disodium hexafluorotitanate (Na2TiF6) (P-31m) by DFT (PBEsol) → bulk modulus 47 GPa
PdNiSi (P4/nmm) by DFT (PBEsol) → bulk modulus 208 GPa
IrIn2 (Fm-3m), on the lattice of IrPb2 by r2SCAN meta-GGA → bulk modulus 52 GPa
TiAgZn2 (Fm-3m) by vdW-DF-cx → bulk modulus 119 GPa
TiHfCN (P4/mmm) by DFT (PBEsol) → bulk modulus 277 GPa
Co5Al6 (Immm) by r2SCAN meta-GGA → bulk modulus 175 GPa
Ca2AuP (R3m) by HSE06 hybrid DFT → bulk modulus 37 GPa
Ta8Ni (I4/mmm) by MACE-MPA-0 (machine-learned potential) → bulk modulus 204 GPa